DFT results

r2SCAN run on NaPt4Si3 (P4/mmm) finished: volume = 16.1 Å³/atom
r2SCAN run on Li2CeN2 (P-3m1, No. 164) finished: bulk modulus = 118 GPa
G₀W₀@r2SCAN run on gallium(III) sulfide (Ga2S3) (R-3c, No. 167) finished: least direct gap by G0W0 from r2SCAN = 1.82 eV, excess of the least direct gap over the band gap by G0W0 from r2SCAN = 0.21 eV; vs experiment: Ga2S3 (Cc): band gap = 3.2 eV
r2SCAN run on ZrNb2C3 (Immm, No. 71) finished: volume = 11.8 Å³/atom
r2SCAN run on Ag2InGaTe2Se2 (C2) finished: net magnetic moment = 0.00 μB/atom
the RPA on formation and cohesion (on r2SCAN's orbitals) run on Be2Si2AsP3 (C2, No. 5) finished: cohesive energy by the RPA = 3.96 eV per atom
the RPA on the volume (on r2SCAN's orbitals) run on AgGa2Te3I (P1, No. 1) finished: volume by the RPA = 32.12 Å³ per atom
r2SCAN run on Nb4GaC3 (P63/mmc) finished: bulk modulus = 231 GPa